DFT results

optB88-vdW//rev-vdW-DF2 gives the reaction SiHBr* → SiBr* + H* on Si-terminated ZrSi2(021) (axes c < a < b) (remark: the same calculation in rev-vdW-DF2 missed its lab check) an activation energy from the adsorbed reactant of 0.35 eV.